Calculated properties

At the PET-MAD-S 1.6 (machine-learned potential) level, K2CdSiTe4 (I-42m) shows a modulus of rigidity (Hill average) of 11.35 GPa, a polycrystalline Young's modulus (Hill) of 28.57 GPa, an elastic stiffness constant C11 of 31.53 GPa, an elastic stiffness constant C12 of 13.51 GPa, an elastic stiffness constant C13 of 8.76 GPa and an elastic stiffness constant C33 of 55.34 GPa.
According to HSEsol, rhombohedral Ba₂LaPt₃Sn₃ (R32, rhombohedral) (remark: doubtful: the cell and its end members may not have kept one structure) has a mixing enthalpy with respect to P6̄m2 BaPtSn and P6̄m2 LaPtSn of 38.33 meV/atom.